DFT results

We ran r²SCAN on r²SCAN+rVV10 geometries on intact adsorbed MeCHO on O(2×2)/Ru(0001) surface with hcp-site O at 1/4 ML coverage (coverage 0.99 per nm²) and found that its adsorbate-modified work function is 3.99 eV.
We ran r²SCAN on r²SCAN+rVV10 geometries on the adsorbed product of the step MoF6 → MoF5* + F* on uncovered (111) face of iridium (coverage 0.98 per nm²) (remark: the product may have lower forms) and found that its adsorbate-modified work function is 6.38 eV.
When the adsorbed product of the step H2O → OH* + H* (H2O dissociates at a bond to H) on Mo(110), with half a layer of O in threefold hollows (2×1) (coverage 0.89 per nm²) is calculated with r²SCAN on r²SCAN+rVV10 geometries (remark: the product may have lower forms), the adsorbate-modified work function is 4.84 eV.